DFT results

Task: estimate the DFT (r2SCAN) result for an O atom (bonded to 1 In, 1 Ga and 2 Zn; 3.09 Å from the defect) at an O vacancy (charge 0; the missing O was bonded to 1 In and 3 Zn; nearest metals Zn at 1.5 Å, Zn at 1.7 Å, In at 1.9 Å, Zn at 2.5 Å and Zn at 3.6 Å) in amorphous In-Ga-Zn-O (In:Ga:Zn = 1:1:4) (remark: such values missed their lab check; a learned potential made the glass).
Answer: C_Q(¹⁷O) 2.69 MHz and ηQ 0.40

Q: What does DFT (r2SCAN) give for an O atom (bonded to 1 Ga and 2 Zn; to 4 Zn without the defect; 2.65 Å from the defect) at an O vacancy holding two H (charge 0; as two H on metals; the missing O was bonded to 2 Ga and 1 Zn; nearest metals Ga at 1.7 Å, Zn at 1.9 Å, Ga at 2.9 Å, Zn at 3.4 Å and Zn at 3.6 Å) in non-crystalline Ga-Zn oxide of metal composition Ga:Zn = 1:5 (remark: such values missed their lab check; a learned potential made the glass; includes a lasting rearrangement of the glass)?
A: The C_Q(¹⁷O) is 4.40 MHz and the ηQ is 0.69.